Relaxed structures from a DFT study of an ordered monolayer of the phosphonic acid C11H25O3P (R-PO(OH)2 → RPO3H* + ½ H2, R = undecyl) on bare Rh(111)

They can include metastable forms, forms that only their symmetry keeps from distorting, and reference structures, such as a clean host or a free molecule. Many lattices were held, and may come from another functional. Learned potentials proposed many of the starting structures, and made any amorphous part.

A slab (22 C, 48 H, 6 O, 2 P and 28 Rh atoms), relaxed in rev-vdW-DF2 with the first 14 atoms held:
106
Lattice="-6.6964 -6.9591 0 4.0178 -2.3197 0 0 0 42" pbc="T T F"
Rh -2.678 -7.732 1
Rh -4.018 -5.413 1
Rh -1.339 -5.413 1
Rh -2.679 -3.093 1
Rh 0 -3.093 1
Rh 2.679 -3.093 1
Rh 1.339 -0.773 1
Rh -5.357 -6.186 3.187
Rh -2.678 -6.186 3.187
Rh 0 -6.186 3.187
Rh -1.339 -3.866 3.187
Rh 1.339 -3.866 3.187
Rh 0 -1.546 3.187
Rh 2.679 -1.546 3.187
Rh -2.677 -4.639 5.348
Rh -4.016 -6.971 5.372
Rh -1.34 -6.958 5.351
Rh 0.004 -4.637 5.362
Rh -1.338 -2.326 5.378
Rh 1.333 -2.319 5.38
Rh 4.014 -2.32 5.362
Rh -4.015 -5.418 7.472
Rh -1.362 -5.418 7.525
Rh -2.673 -3.105 7.52
Rh 2.683 -3.089 7.504
Rh -5.348 -7.729 7.57
Rh -2.669 -7.713 7.578
Rh 0.003 -3.074 7.57
O -2.796 -3.2 9.591
O -0.003 -3.232 9.684
O 1.293 -0.76 9.728
O -2.347 -7.661 9.844
O -1.322 -5.384 9.823
H -1.546 -6.372 9.998
P 0.09 -4.674 10.164
H 2.146 -1.972 10.157
O 2.851 -2.698 10.345
P -6.385 -6.766 10.419
H -2.889 -4.386 11.862
C 0.314 -4.704 11.951
H 1.253 -4.142 12.112
C -5.922 -6.735 12.169
H -4.834 -6.54 12.186
H 0.769 -1.939 12.327
H -0.503 -4.14 12.435
H -0.537 -6.63 12.454
C -3.574 -3.805 12.508
H -2.401 -8.187 12.642
C 0.451 -1.07 12.929
H -0.645 -1.161 13.046
H -2.155 -5.779 13.853
C -3.07 -3.821 13.95
H -2.113 -3.264 14.005
H -4.464 -8.049 14.15
C 1.134 -1.118 14.299
H -3.82 -5.786 14.448
C -2.865 -5.229 14.503
H 0.942 -3.261 14.52
H 0.24 -5.59 14.599
H -5.815 -7.163 14.874
C 0.781 -2.353 15.13
H -0.299 -2.336 15.378
H -1.4 -7.184 15.858
C -2.357 -5.244 15.943
H -1.412 -4.669 16.007
H 2.68 -2.475 16.151
H -3.077 -7.227 16.415
C 1.603 -2.462 16.416
C -2.134 -6.651 16.494
H -3.08 -4.711 16.59
H 1.398 -4.605 16.628
H 1.453 -1.552 17.03
C 1.284 -3.7 17.255
H 0.22 -3.674 17.563
C -1.656 -6.662 17.945
H -4.724 -6.285 17.881
H -0.713 -6.088 18.028
H -0.786 -1.528 18.182
H -2.392 -8.64 18.409
C -5.466 -5.749 18.504
C 2.169 -3.831 18.495
H -2.392 -6.126 18.575
H -2.025 -3.658 18.701
H 2.053 -2.929 19.127
C -2.143 -2.756 19.333
H 0.814 -5.063 19.651
H -4.089 -7.716 19.922
C -5.011 -5.762 19.963
H -4.058 -5.207 20.057
H -0.186 -2.887 20.247
H 0.909 -0.766 20.412
C -4.837 -7.172 20.529
H -1.728 -7.531 20.581
C -1.247 -2.884 20.565
H -1.385 -5.03 20.759
H -1.367 -1.984 21.203
C -1.523 -4.137 21.397
H -2.584 -4.143 21.706
C -4.417 -7.182 21.998
H -3.454 -6.662 22.141
H -4.305 -8.208 22.383
H 0.437 -4.225 22.351
H -5.165 -6.669 22.625
C -0.629 -4.241 22.632
H -0.814 -5.172 23.192
H -0.803 -3.397 23.319

A slab (22 C, 48 H, 6 O, 2 P and 28 Rh atoms), relaxed in rev-vdW-DF2 with the first 14 atoms held:
106
Lattice="-6.6964 -6.9591 0 4.0178 -2.3197 0 0 0 42" pbc="T T F"
Rh -2.678 -7.732 1
Rh -4.018 -5.413 1
Rh -1.339 -5.413 1
Rh -2.679 -3.093 1
Rh 0 -3.093 1
Rh 2.679 -3.093 1
Rh 1.339 -0.773 1
Rh -5.357 -6.186 3.187
Rh -2.678 -6.186 3.187
Rh 0 -6.186 3.187
Rh -1.339 -3.866 3.187
Rh 1.339 -3.866 3.187
Rh 0 -1.546 3.187
Rh 2.679 -1.546 3.187
Rh -0.005 -4.644 5.341
Rh -1.339 -2.316 5.34
Rh -6.688 -6.954 5.365
Rh -4.01 -6.955 5.384
Rh -1.339 -6.958 5.407
Rh -2.684 -4.643 5.358
Rh 1.352 -2.318 5.355
Rh -1.329 -5.394 7.546
Rh -2.672 -3.069 7.511
Rh -0.002 -3.099 7.468
Rh 2.659 -3.121 7.529
Rh 1.337 -0.801 7.524
Rh -2.676 -7.727 7.585
Rh -4.022 -5.406 7.566
O 2.805 -3.272 9.614
O -1.337 -5.116 9.698
O -2.756 -7.868 9.779
O -5.389 -7.661 9.827
O -3.92 -5.455 9.752
H -4.641 -6.975 9.913
H 0.141 -5.243 10.041
O -2.881 -3.168 10.109
P 3.88 -2.373 10.202
P -2.69 -4.739 10.311
C 3.759 -2.585 11.994
C -2.567 -5.038 12.088
H -0.361 -1.359 12.124
H -2.535 -6.137 12.193
H -0.428 -4.649 12.213
H -4.823 -6.987 12.271
H 2.807 -2.135 12.33
H -3.507 -4.695 12.557
H -1.44 -3.295 12.727
H -1.748 -7.924 12.82
C -5.757 -6.709 12.792
C -1.349 -4.397 12.77
C -5.706 -7.269 14.213
H -1.181 -5.968 14.242
C -1.206 -4.86 14.223
H 1.002 -1.416 14.159
H 0.94 -4.576 14.344
H -3.569 -7.035 14.405
H -2.11 -4.575 14.796
H 0.067 -0.041 14.764
C 0.038 -4.328 14.938
C -4.479 -6.795 14.988
H -0.003 -3.222 14.982
H -4.497 -5.691 15.073
H 0.212 -5.999 16.299
H 2.366 -1.555 16.286
C -4.355 -7.411 16.379
C 0.184 -4.893 16.353
H -2.212 -7.171 16.527
H -1.688 -2.301 16.52
H -0.724 -4.648 16.939
H -5.261 -7.177 16.974
C -3.112 -6.942 17.131
C 1.418 -4.399 17.11
H -3.135 -5.839 17.228
H 1.375 -3.297 17.202
H -2.936 -8.675 18.407
H -2.434 -3.801 18.413
C -2.967 -7.573 18.513
C -2.472 -2.697 18.505
H -0.822 -7.333 18.67
H -0.331 -2.421 18.707
H -3.87 -7.352 19.116
H 0.63 -4.798 19.086
C -1.725 -7.105 19.269
C -1.252 -2.216 19.29
H -1.75 -6.002 19.366
H 2.716 -3.435 19.402
H -5.57 -6.519 20.548
H -1.081 -3.959 20.563
C -1.591 -7.737 20.654
C -1.134 -2.858 20.673
H -3.47 -5.171 20.837
H 0.998 -2.569 20.9
H -2.502 -7.522 21.246
H -2.058 -2.658 21.248
C -4.379 -4.941 21.426
H -0.393 -6.158 21.512
C 0.073 -2.373 21.477
H 0.013 -1.275 21.591
H -4.226 -6.661 22.761
C -4.267 -5.56 22.818
H 0.234 -4.122 22.777
C 0.173 -3.023 22.856
H -3.361 -5.218 23.344
H -1.119 -7.613 23.44
H 1.062 -2.678 23.407
H -0.714 -2.787 23.468

A slab (22 C, 48 H, 6 O, 2 P and 28 Rh atoms), relaxed in rev-vdW-DF2 with the first 14 atoms held:
106
Lattice="-6.6964 -6.9591 0 4.0178 -2.3197 0 0 0 42" pbc="T T F"
Rh -2.678 -7.732 1
Rh -4.018 -5.413 1
Rh -1.339 -5.413 1
Rh -2.679 -3.093 1
Rh 0 -3.093 1
Rh 2.679 -3.093 1
Rh 1.339 -0.773 1
Rh -5.357 -6.186 3.187
Rh -2.678 -6.186 3.187
Rh 0 -6.186 3.187
Rh -1.339 -3.866 3.187
Rh 1.339 -3.866 3.187
Rh 0 -1.546 3.187
Rh 2.679 -1.546 3.187
Rh -6.691 -6.955 5.335
Rh -1.341 -2.332 5.332
Rh 1.355 -2.327 5.341
Rh -4.029 -6.956 5.427
Rh -1.357 -6.968 5.391
Rh -2.687 -4.651 5.366
Rh 0.004 -4.647 5.364
Rh -1.336 -5.396 7.51
Rh -0.003 -3.114 7.48
Rh 2.661 -3.091 7.469
Rh 1.327 -0.766 7.521
Rh -2.716 -7.725 7.604
Rh -4.035 -5.397 7.601
Rh -2.671 -3.065 7.561
O 0.258 -1.219 9.32
O -4.088 -5.12 9.727
O -2.478 -3.037 9.705
O -2.915 -7.993 9.805
H -1.883 -6.32 10.166
O -1.64 -5.359 10.301
P -2.907 -4.37 10.346
P 3.815 -2.469 10.345
H 2.044 -3.792 10.41
O 2.384 -2.961 10.864
H -4.812 -6.962 11.403
C -5.825 -7.18 11.788
H 0.056 -5.476 12.031
C -3.23 -3.979 12.077
H 0.872 -1.271 12.131
H -1.224 -3.107 12.245
H -2.175 -7.499 12.523
H -3.739 -4.838 12.54
C -2.193 -8.535 12.913
C -1.993 -3.563 12.896
H -3.233 -8.725 13.239
H -1.529 -4.462 13.341
H 1.357 -3.932 13.527
H -4.218 -6.302 13.762
C -2.36 -2.567 14.002
C -5.267 -6.317 14.115
H 0.767 -5.253 14.549
H -0.307 -2.041 14.455
H -5.394 -7.301 14.606
H -1.47 -6.544 14.592
C -1.231 -2.315 15.001
C -1.454 -7.514 15.13
H -0.998 -3.26 15.531
H 2.329 -2.579 15.498
H -2.452 -7.612 15.6
H -3.402 -5.022 15.733
C 2.454 -3.547 16.024
C -4.395 -5.135 16.213
H 1.471 -3.767 16.486
H -0.68 -5.359 16.647
H 0.478 -0.891 16.673
H -4.357 -6.099 16.758
C -0.515 -1.077 17.127
C -0.596 -6.313 17.205
H -3.615 -8.281 17.58
H -1.571 -6.45 17.712
H -0.42 -2.037 17.671
H -2.536 -3.71 17.753
C 3.187 -2.281 18.125
C -3.511 -3.863 18.256
H 2.2 -2.473 18.59
H -5.482 -6.583 18.749
H 0.186 -4.088 18.687
H -3.418 -4.818 18.811
C -6.469 -6.766 19.218
C 0.255 -5.044 19.244
H -2.87 -7.009 19.663
H -0.735 -5.185 19.719
H 0.329 -0.765 19.765
H -1.701 -2.466 19.86
C -2.753 -7.965 20.212
C 1.323 -4.918 20.331
H -3.729 -8.153 20.699
H 1.008 -2.819 20.731
H -4.72 -5.289 20.793
H -2.638 -3.547 20.899
C -1.675 -7.799 21.284
C 1.062 -3.766 21.302
H -5.572 -6.434 21.83
H -2.089 -5.709 21.756
H 0.065 -3.898 21.761
H -0.894 -1.176 21.966
C -1.98 -6.677 22.275
C 2.12 -3.646 22.397
H -2.922 -6.869 22.815
H -1.18 -6.566 23.024
H -1.859 -2.24 23.013
H 1.913 -2.799 23.071

A slab (22 C, 48 H, 6 O, 2 P and 28 Rh atoms), relaxed in rev-vdW-DF2 with the first 14 atoms held:
106
Lattice="-6.6964 -6.9591 0 4.0178 -2.3197 0 0 0 42" pbc="T T F"
Rh -2.678 -7.732 1
Rh -4.018 -5.413 1
Rh -1.339 -5.413 1
Rh -2.679 -3.093 1
Rh 0 -3.093 1
Rh 2.679 -3.093 1
Rh 1.339 -0.773 1
Rh -5.357 -6.186 3.187
Rh -2.678 -6.186 3.187
Rh 0 -6.186 3.187
Rh -1.339 -3.866 3.187
Rh 1.339 -3.866 3.187
Rh 0 -1.546 3.187
Rh 2.679 -1.546 3.187
Rh -6.692 -6.957 5.327
Rh 1.34 -2.322 5.34
Rh -4.007 -6.954 5.376
Rh -1.338 -6.956 5.371
Rh -2.682 -4.637 5.384
Rh 0.01 -4.632 5.402
Rh -1.34 -2.329 5.359
Rh -2.699 -7.765 7.538
Rh -1.338 -5.418 7.507
Rh 2.678 -3.089 7.474
Rh 1.332 -0.794 7.48
Rh -4.017 -5.423 7.585
Rh -2.678 -3.106 7.599
Rh 0.017 -3.083 7.578
O -2.678 -8.276 9.574
O -4.146 -5.522 9.711
O -2.467 -3.298 9.689
O 0.043 -2.637 9.683
P -1.511 -7.699 10.386
H -2.706 -5.85 10.354
H 1.439 -3.129 10.358
P -1.316 -2.624 10.44
O -1.808 -6.174 10.718
O 2.283 -3.461 10.822
H -5.204 -7.318 11.648
H -0.552 -4.436 11.696
C -5.4 -6.27 11.944
C -0.964 -3.458 11.996
H 3.194 -1.844 12.286
H -3.003 -4.062 12.4
H -4.489 -5.911 12.458
H -0.146 -2.892 12.479
C -2.608 -8.511 12.859
C -2.139 -3.654 12.955
H -2.757 -7.471 13.201
H -2.462 -2.681 13.369
H -1.459 -5.581 13.642
H 0.481 -1.176 13.695
C -1.76 -4.613 14.088
C 0.226 -0.163 14.061
H 2.138 -2.887 14.334
H -3.792 -5.178 14.578
H -0.861 -4.229 14.61
H -5.602 -6.802 14.67
C 3.005 -2.58 14.951
C -2.876 -4.844 15.105
H -3.945 -8.541 15.358
H -3.144 -3.885 15.589
H -2.252 -6.834 15.688
H -0.562 -2.245 15.672
C -0.823 -1.255 16.095
C -2.511 -5.873 16.176
H 1.099 -4.02 16.419
H -4.545 -6.421 16.672
H -1.59 -5.548 16.701
H 0.056 -0.951 16.7
C 1.985 -3.727 17.016
C -3.623 -6.104 17.199
H 1.735 -2.748 17.468
H -3.876 -5.145 17.69
H -1.554 -3.415 17.662
H -3.022 -8.104 17.774
C -1.798 -2.437 18.122
C -3.273 -7.143 18.264
H 0.141 -5.226 18.508
H -5.312 -7.686 18.745
H -0.897 -2.149 18.7
H -2.353 -6.829 18.796
C 1.042 -4.928 19.08
C -4.395 -7.363 19.278
H 0.796 -3.952 19.54
H -2.456 -4.612 19.717
H -4.653 -6.398 19.755
H 2.905 -2.394 19.884
C -2.707 -3.637 20.179
C -4.054 -8.388 20.359
H -0.75 -6.461 20.584
H -1.803 -3.337 20.746
H 0.603 -1.974 20.82
H -3.142 -8.063 20.9
C 0.145 -6.141 21.15
C 1.511 -1.648 21.364
H -0.116 -5.163 21.597
H -5.448 -7.64 21.832
H -3.312 -5.816 21.839
H 2.114 -3.645 22.006
C -3.573 -4.83 22.259
C 1.858 -2.668 22.448
H -4.437 -4.967 22.928
H -2.721 -4.498 22.875
H 2.727 -2.335 23.039
H 1.019 -2.822 23.144

A slab (11 C, 24 H, 3 O, 1 P and 16 Rh atoms), relaxed in rev-vdW-DF2 with the first 8 atoms held:
55
Lattice="-2.6785 -4.6394 0 4.0178 -2.3197 0 0 0 42" pbc="T T F"
Rh 1.339 -5.413 1
Rh 0 -3.093 1
Rh 2.679 -3.093 1
Rh 1.339 -0.773 1
Rh -1.339 -3.866 3.187
Rh 1.339 -3.866 3.187
Rh 0 -1.547 3.187
Rh 2.679 -1.547 3.187
Rh 0.006 -4.64 5.367
Rh -1.333 -2.335 5.38
Rh 1.34 -2.325 5.354
Rh 0.003 -0.003 5.353
Rh 1.346 -5.426 7.545
Rh 2.69 -3.092 7.485
Rh 1.336 -0.786 7.515
Rh 0.016 -3.073 7.563
O 1.189 -5.495 9.686
O 0.274 -3.066 9.671
H -1.936 -4.335 10.152
O -1.225 -5.061 10.297
P 0.248 -4.448 10.319
H 2.815 -3.87 11.562
C 0.734 -4.324 12.049
H 1.867 -2.488 12.129
C 2.045 -3.565 12.297
H 0.812 -5.367 12.406
H -0.1 -3.861 12.605
H 0.501 -0.664 13.36
C 2.552 -3.821 13.721
H -1.186 -2.567 13.817
C -0.283 -0.63 14.143
H 0.726 -6.534 14.208
H 1.722 -3.672 14.439
H -0.477 -4.664 15.197
H 0.711 -2.077 15.408
C 0.316 -1.046 15.487
C -1.256 -4.754 15.981
H -1.669 -3.735 16.116
H -0.489 -1.093 16.248
H 1.246 -4.133 17
H 2.51 -1.583 17.14
C -0.604 -5.215 17.284
C 0.477 -4.259 17.787
H 0.035 -3.255 17.937
H -1.382 -5.333 18.064
H 2.989 -3.614 18.777
H 1.608 -5.711 18.932
C 1.153 -4.711 19.081
C 2.223 -3.733 19.569
H 1.769 -2.734 19.7
H 0.388 -4.844 19.871
H -0.653 -2.839 20.764
C 2.894 -4.168 20.871
H -0.342 -1.136 21.181
H 2.159 -4.236 21.69

A slab (11 C, 24 H, 3 O, 1 P and 16 Rh atoms), relaxed in rev-vdW-DF2 with the first 8 atoms held:
55
Lattice="-2.6785 -4.6394 0 4.0178 -2.3197 0 0 0 42" pbc="T T F"
Rh 1.339 -5.413 1
Rh 0 -3.093 1
Rh 2.679 -3.093 1
Rh 1.339 -0.773 1
Rh -1.339 -3.866 3.187
Rh 1.339 -3.866 3.187
Rh 0 -1.547 3.187
Rh 2.679 -1.547 3.187
Rh 0.006 -4.64 5.351
Rh -1.337 -2.317 5.362
Rh 1.356 -2.317 5.375
Rh 0.003 -0.002 5.367
Rh -1.328 -5.418 7.522
Rh 1.348 -5.4 7.535
Rh 0.007 -3.097 7.477
Rh 2.668 -3.12 7.576
O -1.314 -5.189 9.67
O 2.821 -3.268 9.742
O 1.15 -5.55 9.934
H 0.148 -5.301 9.949
P -0.004 -0.158 10.251
H -0.561 -3.963 11.862
C 0.18 -0.297 12.044
H 0.436 -1.355 12.235
H 3.222 -2.428 12.526
H 2.218 -5.284 12.617
C -1.404 -3.996 12.578
H 1.011 -3.372 13.668
H -0.455 -5.439 13.878
C -0.861 -4.411 13.946
C 0.232 -3.47 14.452
H -0.19 -2.455 14.589
H -1.684 -4.461 14.685
H 2.732 -2.834 15.46
H 1.329 -4.935 15.605
C 0.89 -3.93 15.752
C 1.971 -2.972 16.254
H 1.528 -1.972 16.422
H 0.115 -4.052 16.535
H -2.198 -4.663 17.231
H -0.911 -2.124 17.365
C 2.661 -3.444 17.534
C 3.74 -2.481 18.028
H 0.614 -6.121 18.188
H 1.903 -3.585 18.329
H -0.429 -4.154 18.993
H 0.874 -1.612 19.155
C 0.418 -0.615 19.311
C -1.187 -4.275 19.79
H -1.642 -3.276 19.926
H -0.337 -0.752 20.111
H -0.039 -5.702 20.977
C -0.508 -4.71 21.087
H 0.276 -3.999 21.393
H -1.237 -4.778 21.91

A slab (11 C, 24 H, 3 O, 1 P and 16 Rh atoms), relaxed in rev-vdW-DF2 with the first 8 atoms held:
55
Lattice="-2.6785 -4.6394 0 4.0178 -2.3197 0 0 0 42" pbc="T T F"
Rh 1.339 -5.413 1
Rh 0 -3.093 1
Rh 2.679 -3.093 1
Rh 1.339 -0.773 1
Rh -1.339 -3.866 3.187
Rh 1.339 -3.866 3.187
Rh 0 -1.547 3.187
Rh 2.679 -1.547 3.187
Rh -1.335 -2.324 5.342
Rh 0.006 -4.654 5.39
Rh -2.668 -4.639 5.367
Rh 1.345 -2.32 5.356
Rh 0.017 -3.083 7.496
Rh 2.685 -3.095 7.49
Rh 1.363 -5.393 7.553
Rh 1.347 -0.792 7.58
O 1.834 -5.283 9.599
O 1.173 -0.836 9.727
P -2.164 -4.257 10.428
H 2.324 -1.75 10.418
O 3.052 -2.298 10.876
H -0.159 -3.849 11.539
C -1.194 -3.966 11.914
H 2.271 -4.201 12.042
H -1.208 -4.888 12.525
C 2.413 -5.054 12.726
H 1.446 -5.237 13.229
H 0.431 -2.236 13.232
H 3 -2.582 13.833
C -0.536 -2.367 13.757
C 3.157 -3.417 14.544
H -0.385 -3.21 14.46
H -1.488 -5.225 15.005
H 2.196 -3.546 15.079
C 0.233 -0.722 15.544
H 1.088 -5.574 15.661
H 0.401 -1.569 16.238
C 1.259 -6.423 16.353
H -0.707 -3.577 16.797
H 2.984 -1.923 16.897
C -1.656 -3.733 17.345
H 1.841 -3.957 17.495
H -1.472 -4.588 18.023
C 2.044 -4.809 18.174
H 0.077 -1.932 18.583
H 1.105 -4.972 18.739
C -0.86 -2.103 19.147
H 2.624 -2.335 19.302
H -0.65 -2.954 19.824
C 2.833 -3.184 19.981
H -1.8 -4.946 20.421
H 1.894 -3.359 20.54
C -0.07 -0.485 20.955
H 1.024 -6.53 21.519
H 0.109 -1.292 21.684

A slab (11 C, 24 H, 3 O, 1 P and 16 Rh atoms), relaxed in rev-vdW-DF2 with the first 8 atoms held:
55
Lattice="2.6785 4.6394 0 -5.3571 0 0 0 0 42" pbc="T T F"
Rh -2.679 1.546 1
Rh 0 1.546 1
Rh -1.339 3.866 1
Rh 1.339 3.866 1
Rh -4.018 0.773 3.187
Rh -1.339 0.773 3.187
Rh -2.679 3.093 3.187
Rh 0 3.093 3.187
Rh -2.681 0 5.368
Rh -1.351 2.313 5.363
Rh 1.334 2.332 5.375
Rh -2.679 4.635 5.366
Rh -0.003 1.548 7.489
Rh -2.692 1.558 7.543
Rh -1.337 3.848 7.525
Rh 1.348 3.873 7.591
O -2.917 1.508 9.633
O 1.361 4.096 9.821
O -1.132 3.743 9.981
H -2.085 4.019 10.11
P -2.6 0.159 10.267
H -4.442 1.575 11.823
C -2.59 0.464 12.047
H -1.847 1.269 12.187
C -3.966 0.911 12.57
H 0.462 4.212 12.58
H -4.625 0.027 12.672
H -0.492 2.525 13.715
H -3.285 2.577 13.758
C -3.877 1.652 13.906
C 0.113 2.012 14.488
H -3.31 1.047 14.639
H -0.441 1.083 14.73
H -1.792 3.738 15.517
H 0.739 3.831 15.473
C 0.192 2.901 15.728
C -1.176 3.262 16.305
H 0.802 2.401 16.506
H -1.714 2.335 16.586
H -3.251 0.484 17.229
H -0.416 0.364 17.314
C -1.099 4.191 17.517
C -2.467 4.541 18.101
H -0.472 3.723 18.299
H -2.989 3.607 18.391
H 0.798 1.77 19.029
H -1.713 1.649 19.085
C 0.275 0.834 19.311
C -1.103 1.175 19.877
H -1.627 0.237 20.141
H -4.464 0.37 20.104
H -0.519 3.031 20.865
C -1.044 2.089 21.1
H -2.051 2.349 21.463
H -0.501 1.607 21.929

A slab (11 C, 24 H, 3 O, 1 P and 20 Rh atoms), relaxed in rev-vdW-DF2 with the first 10 atoms held:
59
Lattice="-5.3571 -4.6394 0 4.0178 -2.3197 0 0 0 42" pbc="T T F"
Rh -1.339 -5.413 1
Rh -2.679 -3.093 1
Rh 0 -3.093 1
Rh 2.679 -3.093 1
Rh 1.339 -0.773 1
Rh -4.018 -3.866 3.187
Rh -1.339 -3.866 3.187
Rh 1.339 -3.866 3.187
Rh 0 -1.547 3.187
Rh 2.679 -1.547 3.187
Rh 4.015 -2.321 5.339
Rh -2.675 -4.634 5.358
Rh 0.006 -4.637 5.37
Rh -1.34 -2.335 5.394
Rh 1.334 -2.326 5.352
Rh -4.014 -5.408 7.503
Rh -1.349 -5.432 7.513
Rh 2.7 -3.072 7.505
Rh -2.676 -3.108 7.582
Rh 0.013 -3.067 7.576
O -2.823 -3.158 9.716
O 0.331 -3.029 9.66
H -1.85 -4.247 10.295
P 0.341 -4.377 10.392
O -1.14 -4.932 10.565
H -0.929 -1.616 11.344
H 2.274 -2.399 11.62
C 1.031 -4.133 12.037
C 2.391 -3.419 12.029
H -2.904 -2.816 12.494
H 0.291 -3.569 12.634
H 1.034 -0.773 12.843
H -1.168 -6.225 13.164
C -1.035 -1.039 13.438
C 0.302 -0.303 13.529
H -0.911 -2.069 13.827
H 2.256 -2.872 14.12
H -2.424 -4.606 14.421
H -3.325 -3.126 14.782
C -4.498 -4.933 14.955
C -3.18 -4.174 15.108
H 0.995 -1.337 15.3
H -1.234 -6.809 15.636
H -0.568 -3.79 15.99
H -1.515 -2.336 16.324
C -2.628 -4.175 16.534
C -1.334 -3.371 16.673
H -2.457 -5.218 16.867
H -3.392 -3.759 17.221
H 1.266 -2.891 17.524
H 0.283 -1.46 17.848
C -0.773 -3.327 18.095
C 0.498 -2.483 18.209
H -0.567 -4.357 18.445
H -1.544 -2.921 18.779
C 1.057 -2.414 19.629
H 1.976 -1.808 19.673
H 1.301 -3.42 20.011
H 0.326 -1.965 20.321

A slab (11 C, 24 H, 3 O, 1 P and 20 Rh atoms), relaxed in rev-vdW-DF2 with the first 10 atoms held:
59
Lattice="-5.3571 -4.6394 0 4.0178 -2.3197 0 0 0 42" pbc="T T F"
Rh -1.339 -5.413 1
Rh -2.679 -3.093 1
Rh 0 -3.093 1
Rh 2.679 -3.093 1
Rh 1.339 -0.773 1
Rh -4.018 -3.866 3.187
Rh -1.339 -3.866 3.187
Rh 1.339 -3.866 3.187
Rh 0 -1.547 3.187
Rh 2.679 -1.547 3.187
Rh 4.009 -2.32 5.346
Rh -2.678 -4.628 5.353
Rh 0.003 -4.633 5.368
Rh -1.343 -2.326 5.388
Rh 1.337 -2.322 5.355
Rh -4.006 -5.398 7.487
Rh -1.345 -5.422 7.5
Rh 0.009 -3.089 7.541
Rh 2.702 -3.073 7.544
Rh -2.692 -3.123 7.6
O 0.2 -2.963 9.702
O 2.691 -3.301 9.845
O -2.865 -3.053 9.804
H -0.603 -1.715 9.911
P 1.25 -3.93 10.267
H 2.087 -1.771 11.686
C 1.247 -3.739 12.065
C 1.428 -2.251 12.432
H 0.456 -1.73 12.35
H 0.319 -4.173 12.477
H -1.932 -2.027 12.452
H -2.331 -4.841 13.196
C 2.033 -2.012 13.816
H 2.956 -2.616 13.916
C -2.98 -5.175 14.031
H -3.902 -4.565 13.955
H 1.348 -2.367 14.61
H -1.209 -3.132 14.701
H -1.38 -5.522 15.446
C -2.285 -4.888 15.361
H -2.788 -2.781 15.414
C -1.889 -3.42 15.528
H -2.943 -5.191 16.197
H -0.147 -1.358 16.164
H 2.304 -3.321 16.894
C -1.213 -3.106 16.865
H -0.315 -3.745 16.982
C -0.813 -1.636 17.004
H -4.443 -4.195 17.585
H -1.892 -3.383 17.695
H -1.975 -6.164 18.346
C -0.12 -1.303 18.326
C -5.085 -4.468 18.443
H 0.784 -1.934 18.437
H -0.785 -1.573 19.17
C -4.366 -4.13 19.748
H -0.08 -5.382 19.797
H -3.437 -4.714 19.853
H -5 -4.356 20.621

A slab (11 C, 24 H, 3 O, 1 P and 20 Rh atoms), relaxed in rev-vdW-DF2 with the first 10 atoms held:
59
Lattice="-5.3571 -4.6394 0 4.0178 -2.3197 0 0 0 42" pbc="T T F"
Rh -1.339 -5.413 1
Rh -2.679 -3.093 1
Rh 0 -3.093 1
Rh 2.679 -3.093 1
Rh 1.339 -0.773 1
Rh -4.018 -3.866 3.187
Rh -1.339 -3.866 3.187
Rh 1.339 -3.866 3.187
Rh 0 -1.547 3.187
Rh 2.679 -1.547 3.187
Rh 1.332 -2.321 5.339
Rh -1.338 -6.955 5.353
Rh -0.005 -4.652 5.392
Rh -2.675 -4.635 5.371
Rh -1.349 -2.325 5.356
Rh 0.018 -3.069 7.514
Rh 2.681 -3.09 7.501
Rh 1.327 -0.788 7.504
Rh -1.348 -5.428 7.573
Rh -2.67 -3.073 7.583
O -1.655 -5.508 9.655
O -2.536 -3.065 9.722
H 0.516 -4.282 10.298
P -1.674 -4.161 10.391
O -0.195 -3.596 10.562
H -4.414 -4.625 11.376
H 1.776 -1.52 11.613
C -3.701 -5.148 12.041
C -2.347 -4.423 12.039
H -2.43 -3.425 12.509
H -1.597 -4.988 12.622
H -0.986 -0.882 12.901
H -0.096 -2.383 13.179
C -4.267 -5.237 13.459
C -0.234 -1.354 13.564
H -4.398 -4.214 13.866
H 1.837 -1.084 14.12
H 1.179 -4.066 14.501
H -1.908 -3.218 14.82
C -0.761 -1.395 15
C -2.063 -2.178 15.166
H 3.112 -2.68 15.365
H 0.014 -1.839 15.658
H -0.634 -4.927 16.087
H -3.681 -4.057 16.372
C 1.43 -4.529 16.602
C 0.15 -5.352 16.747
H 1.25 -3.494 16.957
H -1.806 -2.626 17.267
H -2.428 -5.875 17.624
H -0.089 -0.345 17.903
C -0.386 -5.434 18.176
C -1.647 -6.291 18.29
H -0.596 -4.414 18.555
H -3.619 -3.528 18.839
C -2.187 -6.394 19.715
H 2.259 -2.373 19.759
H -2.436 -5.4 20.121
H -1.442 -6.849 20.388
